First-principles data

compound & symmetry & theory & result \\
\hline
Sc6Co2Ge & Immm & r2SCAN & distance between nearest cobalt atoms 2.17 angstrom; first-neighbor distance r(Sc–Co) 2.47 angstrom; first-neighbor distance r(Sc–Ge) 2.79 angstrom \\
Ba$_3$YSb$_3$ & C2/c & r2SCAN+rVV10 & first-neighbor distance r(Y–Sb) 3.06 angstrom; first-neighbor distance r(Ba–Sb) 3.33 angstrom \\